With HSE06, we obtain for CuBa2Se3 (space group No. 14) a formation energy of -1.58 eV/atom.
Calculations on SnMg2PBr3 (space group No. 164) with r²SCAN+rVV10 yield a formation energy of -1.18 eV/atom.
With r2SCAN, we obtain for Sc2B3N5 (space group P21) a formation energy of -1.65 eV/atom.
Calculations on Ca2CrSiO7·3H2O (space group No. 146) with r²SCAN+rVV10 yield a formation energy of -1.98 eV/atom.